Computed values

With DFT-r2SCAN, we obtain for Cu2Se in #90 a nearest neighbours (Cu–Se) of 2.33 Å. Calculations on Rb7AuO2I2 in Imm2 with r2SCAN+rVV10 yield a nearest neighbours (Rb–O) of 2.53 Å, a nearest neighbours (Rb–Au) of 3.48 Å and a nearest neighbours (Rb–I) of 3.58 Å. With DFT-r2SCAN, we obtain for Ti3GeC in #62 a nearest neighbours (Ti–C) of 2.07 Å and a nearest neighbours (Ti–Ge) of 2.64 Å. With r2SCAN+U, we obtain for Cs2CdFe3F12 in #12 a nearest neighbours (Fe–F) of 1.91 Å, a nearest neighbours (Cd–F) of 2.20 Å and a nearest neighbours (Cs–F) of 3.09 Å. With DFT-r2SCAN, we obtain for ThNiSi3 in #65 a nearest neighbours (Ni–Si) of 2.31 Å and a nearest neighbours (Th–Si) of 3.06 Å. Calculations on Ba3Ag2Ge4 in #12 with DFT-r2SCAN yield a nearest neighbours (Ge–Ge) of 2.46 Å, a nearest neighbours (Ag–Ge) of 2.60 Å and a nearest neighbours (Ba–Ge) of 3.54 Å. With r2SCAN+rVV10, we obtain for Tb(OH)2Br in #11 a nearest neighbours (O–H) of 0.97 Å, a nearest neighbours (Tb–O) of 2.33 Å and a nearest neighbours (H–Br) of 2.57 Å. With DFT-r2SCAN, we obtain for Rh3AuGe4 in #6 a nearest neighbours (Rh–Ge) of 2.39 Å and a nearest neighbours (Au–Ge) of 2.51 Å.